1. GeCN2 (space group P6_3/mmc, No. 194): mBEEF computed band gap 0.6 eV
2. IrPt4Al5 (space group P4/mmm, No. 123): vdW-DF3-opt1 volume 14 Å³ per atom
3. NbWFe2Co8 (space group P-4m2), +1.5% biaxial strain in the (100) plane: r2SCAN magnetic moment 1.4 μB per atom
4. C4H4As8 (space group P21/c), at 2 GPa: r²SCAN+D3(BJ) longest distance from As to its first shell of neighbours 2.660 Å, change in volume -11.24 %
5. calcium wolframate (space group I4_1/a, No. 88): PBEsol electron effective mass 3.30 electron masses
6. CoZrO3 (space group R-3, No. 148): rMS-RPBEl largest spin moment on one atom 2.678 μB
7. In4NPSb2 (space group R3m): PET-MAD-S 1.6 (machine-learned potential) formation energy 0.0 eV per atom
8. In6GaP6Sb (space group R3m, No. 160): PET-OMAD-S (machine-learned potential) formation energy -0.2 eV per atom
9. Mn4Ru8SbAs3 (space group Pm-3m, No. 221), uniaxial [001] strain of -1.5%: PET-OMat-S (machine-learned potential) volume 14 Å³ per atom
10. TiWS2Se2 (space group P-3m1, No. 164): rVV10 elastic constant C33 55.28 GPa, elastic constant C44 8.30 GPa, Poisson's ratio (Hill average) 0.282
11. C3Cl3N3 (space group C2/c, No. 15): LDA electron effective mass 2.55 electron masses
12. Ba2AlGaSn2H2 (space group P3m1, No. 156), uniaxial [0001] strain of +1.5%: PET-OMAD-S (machine-learned potential) volume 23 Å³ per atom